Simulation summary

Calculations on Ti₃Fe₂Pd [P4/mmm, no. 123] (+3% biaxial strain in the (001) plane) with DFT (PBEsol) yield a DOS within ~0.2 eV of EF of 0.895 states/eV per atom, an energy relative to the unstrained structure of 16.71 meV atom⁻¹ and a mean biaxial stress (tension positive) of 5.855 GPa.
With DFT (PBEsol), we obtain for LuAuSi [P6̄m2, no. 187] (+0.75% uniaxial strain along [0001]) a DOS within ~0.2 eV of EF of 0.237 states/eV per atom, an energy relative to the unstrained structure of 0.379 meV atom⁻¹ and a σ_uniaxial (tensile > 0) of 0.862 GPa.